compound	space group	system	functional	remark	result
SiF2I2 adsorbed on the (111) facet of NiSi2 with Si as the terminating layer	-	-	r²SCAN+rVV10//rev-vdW-DF2	the same calculation in rev-vdW-DF2 missed its lab check on binding energies	adsorption free energy in the harmonic approximation at 200 °C and 10 Pa 0.81 eV; adsorption free energy in the harmonic approximation at 300 °C and 10 Pa 1.07 eV; adsorption free energy in the harmonic approximation at 400 °C and 10 Pa 1.33 eV
HfCl4 adsorbed on β-Si3N4(0001) with 6.0 NH2 and 6.0 NH per nm²	-	coverage 0.67 per nm², intact	RPBE-D3//r²SCAN+rVV10	not checked against measurements	E_ad (negative values indicate attraction to the surface) -1.24 eV
clean (-111) face of HfO2 in the monoclinic phase	-	C atom (bonded to 3 H and N; C-N 1.49 Å) of intact adsorbed SiMe3(NMe2), coverage 0.76 per nm²	r²SCAN ΔSCF on r²SCAN+rVV10 geometries	not checked against measurements	C 1s core-level shift (CLS) from the C site with 3 H and one N as nearest neighbors in an isolated DMATMS molecule -0.40 eV; C 1s core-level shift in the initial-state approximation, referenced to C bonded to 3 H and N in gaseous Me3SiNMe2 0.81 eV; electronic relaxation component of the C 1s core-electron binding energy (CEBE) shift from C coordinated by 3 H and one N in gas-phase N,N-dimethyltrimethylsilylamine -1.21 eV
an isolated pair of neutral C and Ta atoms	-	lowest electronic state found, spin-unrestricted	scalar-relativistic Hartree-Fock	unlike r2SCAN's	2M_S at R = 0.45 Å 3; 2M_S at R = 0.5 Å 3
wet chemical oxidation of the Si-Si bond of Si(OH)2F-SiH3 (Si cluster model) with aqueous H2O2	-	3 further explicit waters, etchant at 1 mol/L, multistep oxidation	LC-ωPBE-D3(BJ)/SMD//B3LYP-D4	this method missed its lab check	ΔG‡ at 25 °C (maximum rise in G from the reactants or any prior minimum) 102.1 kJ/mol; base-10 logarithm of the per-bond Eyring rate in s⁻¹ at 25 °C and an etchant concentration of 1 mol L⁻¹ -5.1
tetragonal (P42/nmc) ZrO2 with La on 3.12% of the cation sites and Ta on 3.12% of the cation sites	-	stress-free, one quasi-random Zr30LaTaO64 cell	HSE06	not checked against measurements	computed energy band gap (counting any defect levels) 5.62 eV
adlayer of tmm on Ru(10-15)	-	1.35 nm² cell, tmm: trimethylenemethane	rev-vdW-DF2	lies above a mixture of thinner and denser layers in rev-vdW-DF2	electron work function at a surface coverage of 2.2 nm⁻² 4.23 eV; average net Bader charge on each adsorbate at 2.2 nm^-2 -0.48 e
ZnInGaO4	R3m	K_{In}	HSE06	may be too deep	0–0 transition energy for electron capture starting from charge state -1 2.05 eV; lattice relaxation energy for electron capture by the -1 charge state 1.05 eV; mean phonon energy E_ph for capture of an electron by the -1 charge state 43 meV; Huang–Rhys factor (lower bound) for electron capture in the -1 charge state 24.5; classical energy barrier to non-radiative electron capture by the defect in charge state -1 0.24 eV; PL peak position for radiative electron capture by the -1 charge state 1.00 eV
cleavage of the Mg(OH)–I bond in gas-phase MgI(OH)	-	-	r²SCAN-D4//ωB97X-D3(BJ)	not checked against measurements	ΔE_diss(0 K) 3.40 eV
parallel BN bilayer along the Ab Bc → Ab Ca sliding path	-	under a vertical pressure of 0.5 GPa, sites lettered from the bottom, anions in capitals	optB86b-vdW	not checked against measurements; sensitive to the choice of valence shells	sliding energy barrier 5.07 meV per unit cell; interlayer sliding barrier per unit area 0.928 meV/Å^2; maximum interfacial shear stress between the sliding layers 319 MPa
cubic In2O3	-	Ni_{In}, S6-symmetric In site, charge +1, no free-carrier scattering	r²SCAN + T-matrix and Boltzmann transport	this method missed its lab check on dopants that give free carriers; the defect's scattering is probably a little low; the change in the bonds probably reaches beyond the atoms calculated	lattice thermal conductivity at 300 K for a defect concentration of 1 × 10¹⁷ cm⁻³ 13.4 W/m-K; 300 K lattice thermal conductivity at a defect density of 1E18 cm-3 13.4 W/m-K; phonon thermal conductivity at 300 K and a defect density of 1 × 10¹⁹ cm⁻³ 13.3 W/m-K; lattice thermal conductivity κ_L (300 K, 1e20 defects/cm³) 12.5 W/m-K; lattice thermal conductivity at 300 K for a defect concentration of 1 × 10²¹ cm⁻³ 8.91 W/m-K
reaction Mo(N(CH3)2)2* + O* → Mo(CH3NCH2)(N(CH3)2)* + OH* on Mo(110)	-	-	harmonic transition-state theory on r²SCAN+rVV10//rev-vdW-DF2	the same calculation in rev-vdW-DF2 missed its lab check on barriers	log10 of the forward rate coefficient in s⁻¹ per surface site at 200 °C, for unit coverages of the reactants -2.4; log10 of the forward rate coefficient in s⁻¹ per surface site at 300 °C, for unit coverages of the reactants 0.2; log10 of the forward rate coefficient in s⁻¹ per surface site at 400 °C, for unit coverages of the reactants 2.0; log10(k_rev/s⁻¹) at 300 °C, per site at unit coverages 2.6
IrAl film growth from IrCl(CO)3–AlH3(N(CH3)3) thermal ALD cycles on IrAl(110) terminated by both aluminum and iridium	-	doses: 10 Pa for 2 s then 100 Pa for 10 s, with 5 s purges	a mean-field microkinetic model on RPBE//rev-vdW-DF2 (worse than guessing on published processes)	this model missed its lab check; growth from the precursor alone may be false; the model has no sink for the precursor's carbon, so any that stays limits growth; saturation is unsure, as dense layers rebuild the surface; unlimited, CVD-like growth from an endless supply of gas, off the film's composition, with solid C favoured; the amount may depend on the film's assumed reach; the co-reactant alone keeps depositing its own metal	net Al deposition per ALD cycle at 200 °C 2400 atoms/nm²; net Ir deposition per ALD cycle at 200 °C 46 atoms/nm²; net Al deposition per ALD cycle at 300 °C 250000 atoms/nm²; net Ir deposition per ALD cycle at 300 °C 110 atoms/nm²; net Al deposition per ALD cycle at 400 °C 6.4e+06 atoms/nm²; net Ir deposition per ALD cycle at 400 °C 120 atoms/nm²
GaAs	F-43m	under a constant hydrostatic tension of 2 GPa, in tension along [100], other stresses relaxed, stress and strain counted from the hydrostatic state	PBEsol	-	true tensile stress at 15% strain 11.6 GPa; true tensile stress at 17.5% strain 13.1 GPa; true tensile stress at 20% strain 14.3 GPa; true tensile stress at 22.5% strain 15.2 GPa; true tensile stress at 25% strain 15.9 GPa; true tensile stress at 27.5% strain 16.4 GPa
the aqueous oxidation of the Si-Si bond of SiH2(OH)-Si(SiH3)2GeH3 (a cluster model of SiGe) by HO2⁻	-	3 further explicit waters, etchant at 1 mol/L, multistep oxidation	LC-ωPBE-D3(BJ)/SMD//B3LYP-D4	this method missed its lab check; the change with temperature is unreliable	base-10 logarithm of the per-bond Eyring rate in s⁻¹ at 80 °C and an etchant concentration of 1 mol L⁻¹ 6.3
amorphous In-Ga-Zn-O (In:Ga:Zn = 1:1:4)	-	O atom (bonded to 1 In and 3 Zn; 3.41 Å from the defect) at interstitial H (charge +1; as a hydroxyl; nearest metals Zn at 2.3 Å, Ga at 2.5 Å, Zn at 2.5 Å, In at 2.6 Å and Zn at 2.9 Å)	r2SCAN	such values missed their lab check; a learned potential made the glass; includes a lasting rearrangement of the glass	¹⁷O quadrupole coupling C_Q (eQV_zz/h) -2.61 MHz; EFG asymmetry parameter η 0.82
molybdenum cluster (n = 4) on a bare theta-phase TaN(0001) substrate with an tantalum-terminated surface	-	unreacted with the surface	RPBE	the same calculation in r2SCAN+rVV10 missed its lab check	energy of the heaped or upright form less the flat-lying form 1.56 eV
free pair of neutral silver and lead atoms	-	lowest electronic state found, classical scattering by the repulsive part of the potential, by centre-of-mass energy	scalar-relativistic ωB97M-V	not checked against measurements	σ_MT(E = 100 eV) 5.83 Å²; σ_MT(E = 300 eV) 3.84 Å²; σ_MT(E = 1000 eV) 2.21 Å²; σ_MT(E = 3000 eV) 1.24 Å²
SiH2F adsorption on Si-terminated MnP-type RhSi(011), axes ordered b < a < c	-	-	RPBE//rev-vdW-DF2	the same calculation in rev-vdW-DF2 missed its lab check; some starts fell apart, so it may be short-lived	ΔE_f (vs. HF(g), SiH4(g), H2(g)) -1.65 eV
polar Pca2₁ Hf0.5Zr0.5O2 containing Al on 6.25% of cation sites together with compensating O-site vacancies on 1.56% of O sites	-	(111) film at +1% biaxial strain, one quasi-random Hf15Zr15Al2O63 cell	r²SCAN+rVV10	-	effective coordination number of O 3.3; mean bond distance of O to its bonded neighbours 2.117 Å
free-standing (100) slab of tetragonal (P42/nmc) ZrO2 with 8 cation layers	-	indexed on a 3.6 × 3.6 × 5.2 Å cell, with 1 × (3 O replaced by 2 N) on each face per 37 Å² cell	r²SCAN on r²SCAN+rVV10 geometries	not checked against measurements; it may have no barrier to the lower form; only metastable	surface energy γ (mean of both faces, relative to the crystal and free NH3 and H2O at 0 K) 3.44 J/m²; E_rel w.r.t. bulk monoclinic P21/c, NH3(g) and H2O(g) at 0 K 1083.4 meV per cation; absolute value of the vacuum-level discontinuity across the film 0.00 eV
CH3CH2CH* -> CH3CH2C* + H* on IrSi(011) with Si termination, in the b < a < c setting	-	-	harmonic transition-state theory on rev-vdW-DF2	this method missed its lab check on barriers	decadic logarithm of the forward rate coefficient in s⁻¹ at 200 °C 2.6; decadic logarithm of the forward rate coefficient in s⁻¹ at 300 °C 4.5; decadic logarithm of the forward rate coefficient in s⁻¹ at 400 °C 5.8; log10(k_rev/s⁻¹) at 300 °C, per site at unit coverages 7.8
amorphous In-Ga-Zn-O (In:Ga:Zn = 1:1:2)	-	O atom (bonded to 1 In and 3 Zn; to 1 In, 1 Ga and 2 Zn without the defect; 2.63 Å from the defect) at an O vacancy holding one H (charge -1; as H on metal; the missing O was bonded to 1 In, 1 Ga and 2 Zn; nearest metals Zn at 2.0 Å, Ga at 2.0 Å, In at 2.1 Å, Zn at 2.3 Å and Zn at 3.4 Å)	HSE06 on r²SCAN geometries	such values missed their lab check; a learned potential made the glass; it may ionize in a larger cell; metals trap two of the electrons, and in HSE06 such forms are almost never as stable as charge +1	¹⁷O quadrupole coupling C_Q (eQV_zz/h) -1.71 MHz
aqueous conversion of [Co(NH3)3(H2O)3]²⁺ (octahedral, quartet) to [Co(NH3)3(H2O)2]²⁺ (trigonal bipyramidal, quartet)	-	balanced by liquid water	ωB97M-V/SMD//B3LYP-D4 with no outer waters	not checked against measurements	standard Gibbs energy change at 25 °C 8.3 kJ/mol
Ti-doped polar orthorhombic Hf0.5Zr0.5O2 (Pca2₁) with Ti on 6.25% of cation sites	-	(111) film at 0% biaxial strain, one quasi-random Hf15Zr15Ti2O64 cell	LDA	not checked against measurements	average low-frequency dielectric constant at constant strain 24.5; out-of-plane static relative permittivity of the film, strain-clamped 24.5; tr(ε_∞)/3 5.48; static k value along the long a-axis at fixed strain 21.6; ε_22(0), electronic plus ionic, at fixed strain 27.3; static dielectric constant parallel to the polarization axis c at constant strain 24.7
4H-SiC	-	C_{i}–F_{i} pair, 4H polytype, charge -2, spin 1/2, about Cs symmetry, nucleus: Si with 5 C at 1.90 to 1.93 Å, 1.93 Å from the atom with the most spin	PBEsol on HSE06 geometries	-	spin density integrated over the atom's Voronoi cell 0.063 electrons
non-defect Al-O bond near the interface of a-Al2O3 covered by a-ZrO2	-	1.0 Å into the amorphous Al2O3 from interface 1, total charge 0, reaction: Al-O + H2 → Al-H + H-O	r2SCAN	one path at one site in one model; not checked against measurements	formation energy of the initial state from the neutral site and gas-phase H2 1.80 eV; transition-state energy relative to the isolated neutral site and gas-phase H2 2.12 eV; ΔE_FS vs. neutral site + H2(g) 1.85 eV
SrTiO3 (perovskite, 8 f.u.) with 1 Ga-for-Ti and 1 Nb-for-Ti substitutions	-	lowest arrangement found, stress-free, space group P1, pseudocubic axes a ≤ b ≤ c	PBEsol on r²SCAN+rVV10 geometries	not checked against measurements	average BEC of Nb along a 8.16 e; ⟨Z*_bb⟩ of Nb 8.15 e; mean Nb Born charge Z* parallel to the c axis 6.55 e; average BEC of Ga along a 4.32 e; ⟨Z*_bb⟩ of Ga 4.32 e; mean Ga Born charge Z* parallel to the c axis 4.27 e
methylated amorphous SiO2 (a model of SiOCH), with 2.8 Si-CH3 and 1.4 OH per nm²	-	reaction O-H* + Ta(NMe2)5 → O-Ta(NMe2)4* + HNMe2 (Ta(NMe2)5 = pentakis(dimethylamido)tantalum), 1.45 nm² cell, gas at 10 Pa	transition-state theory on ωB97M-V//r²SCAN+rVV10	r2SCAN+rVV10 missed its lab check on sticking probabilities; one patch of a glass that a learned potential made; the slab may have a lower form	log10 of the rate constant of the reverse reaction in s⁻¹ at 250 °C 6.2; log10 of the reaction probability per surface collision at 250 °C 0.0
gaseous GeMe3(OPh)	-	name: trimethyl(phenoxy)germane	r²SCAN-D4//ωB97X-D3(BJ)	not checked against measurements	vertical ionization potential 8.08 eV; adiabatic ionization potential 7.38 eV
LuAl	Pbcm	r2SCAN structure, axes c < a < b	HSE06	-	specific Sharvin conductance, (111) plane 0.324 ×10¹⁵ S/m²
electron-induced cleavage of a free TiCl(NH2)3 molecule into neutral TiCl(NH2)2, the NH2⁺ fragment ion and 2 outgoing electrons	-	-	B2GP-PLYP-D3(BJ)//ωB97X-D3(BJ)	not checked against measurements	thermochemical threshold E_th(0 K) 14.74 eV